DFT results

formula & space group & theory & result \\
\hline
LiLaPdGe$_2$ & I$\bar{4}$m2, No. 119 & DFT (r2SCAN) & absorptive part of the interband relative permittivity at 0.5 eV 19; absorptive part of the interband relative permittivity at 0.75 eV 30; absorptive part of the interband relative permittivity at 1 eV 23; absorptive part of the interband relative permittivity at 1.25 eV 12; absorptive part of the interband relative permittivity at 1.5 eV 12; absorptive part of the interband relative permittivity at 2 eV 12 \\
Cr$_3$GaC$_2$ & P6$_3$/mmc, No. 194 & DFT (r2SCAN) & absorptive part of the interband relative permittivity at 0.5 eV 66; absorptive part of the interband relative permittivity at 0.75 eV 47; absorptive part of the interband relative permittivity at 1 eV 30; absorptive part of the interband relative permittivity at 1.25 eV 28; absorptive part of the interband relative permittivity at 1.5 eV 21; absorptive part of the interband relative permittivity at 2 eV 16 \\
ScMg$_3$Pt$_4$ & Pmma, No. 51 & DFT (r2SCAN) & absorptive part of the interband relative permittivity at 0.5 eV 52; absorptive part of the interband relative permittivity at 0.75 eV 32; absorptive part of the interband relative permittivity at 1 eV 27; absorptive part of the interband relative permittivity at 1.25 eV 29; absorptive part of the interband relative permittivity at 1.5 eV 30; absorptive part of the interband relative permittivity at 2 eV 16 \\
MnRh$_4$Zn$_3$ & Pmmm, No. 47 & DFT (r2SCAN) & absorptive part of the interband relative permittivity at 0.5 eV 122; absorptive part of the interband relative permittivity at 0.75 eV 53; absorptive part of the interband relative permittivity at 1 eV 29; absorptive part of the interband relative permittivity at 1.25 eV 18; absorptive part of the interband relative permittivity at 1.5 eV 15; absorptive part of the interband relative permittivity at 2 eV 17 \\
Ti$_4$CrIr$_3$ & P4/mmm, No. 123 & DFT (r2SCAN) & absorptive part of the interband relative permittivity at 3 eV 20; absorptive part of the interband relative permittivity at 5 eV 15 \\
ZrAl3-type Pd$_3$Tl & I4/mmm, No. 139 & DFT (r2SCAN) & absorptive part of the interband relative permittivity at 0.5 eV 57; absorptive part of the interband relative permittivity at 0.75 eV 74; absorptive part of the interband relative permittivity at 1 eV 79; absorptive part of the interband relative permittivity at 1.25 eV 47; absorptive part of the interband relative permittivity at 1.5 eV 41; absorptive part of the interband relative permittivity at 2 eV 20 \\
La3AcH8 & Pm-3m & DFT (r2SCAN) & absorptive part of the interband relative permittivity at 3 eV 2.6; absorptive part of the interband relative permittivity at 5 eV 5.6 \\
Pd$_8$Bi$_2$P & Immm, No. 71 & DFT (r2SCAN) & absorptive part of the interband relative permittivity at 3 eV 11; absorptive part of the interband relative permittivity at 5 eV 7.2 \\
Ca$_5$AgZn$_4$ & P4/mmm, No. 123 & DFT (r2SCAN) & absorptive part of the interband relative permittivity at 3 eV 5.8; absorptive part of the interband relative permittivity at 5 eV 3.5 \\
HfZr$_3$Bi$_2$ & Cmmm, No. 65 & DFT (r2SCAN) & absorptive part of the interband relative permittivity at 3 eV 14; absorptive part of the interband relative permittivity at 5 eV 12 \\
LaPd$_4$CuSn$_2$ & R$\bar{3}$m, No. 166 & DFT (r2SCAN) & absorptive part of the interband relative permittivity at 3 eV 8.6; absorptive part of the interband relative permittivity at 5 eV 6.3 \\
La$_2$Pd$_6$SnB & R$\bar{3}$m, No. 166 & DFT (r2SCAN) & absorptive part of the interband relative permittivity at 0.5 eV 55; absorptive part of the interband relative permittivity at 0.75 eV 28; absorptive part of the interband relative permittivity at 1 eV 30; absorptive part of the interband relative permittivity at 1.25 eV 25; absorptive part of the interband relative permittivity at 1.5 eV 17; absorptive part of the interband relative permittivity at 2 eV 15 \\
Sr$_5$Au$_4$Sn & P4/mmm, No. 123 & DFT (r2SCAN) & absorptive part of the interband relative permittivity at 0.5 eV 67; absorptive part of the interband relative permittivity at 0.75 eV 21; absorptive part of the interband relative permittivity at 1 eV 14; absorptive part of the interband relative permittivity at 1.25 eV 12; absorptive part of the interband relative permittivity at 1.5 eV 9.3; absorptive part of the interband relative permittivity at 2 eV 4.9 \\
TaNbGe$_4$ & C2/m, No. 12 & DFT (r2SCAN) & absorptive part of the interband relative permittivity at 0.5 eV 12; absorptive part of the interband relative permittivity at 0.75 eV 17; absorptive part of the interband relative permittivity at 1 eV 21; absorptive part of the interband relative permittivity at 1.25 eV 30; absorptive part of the interband relative permittivity at 1.5 eV 34; absorptive part of the interband relative permittivity at 2 eV 23 \\
Hf$_2$Pt$_3$Zn$_2$ & C2/m, No. 12 & DFT (r2SCAN) & absorptive part of the interband relative permittivity at 0.5 eV 51; absorptive part of the interband relative permittivity at 0.75 eV 49; absorptive part of the interband relative permittivity at 1 eV 37; absorptive part of the interband relative permittivity at 1.25 eV 27; absorptive part of the interband relative permittivity at 1.5 eV 25; absorptive part of the interband relative permittivity at 2 eV 17 \\
CaLa2N & R-3m & r²SCAN+rVV10 & absorptive part of the interband relative permittivity at 0.5 eV 46; absorptive part of the interband relative permittivity at 0.75 eV 34; absorptive part of the interband relative permittivity at 1 eV 31; absorptive part of the interband relative permittivity at 1.25 eV 21; absorptive part of the interband relative permittivity at 1.5 eV 15; absorptive part of the interband relative permittivity at 2 eV 6.2 \\